Simulation summary

crystal; space group; functional; result
RbKPtC2; P-3m1; DFT (r2SCAN); mean atomic volume 25 Å^3/atom
KYCo2O5; P4/mmm; r2SCAN+U; magnetic moment per atom 0.0 μ_B/atom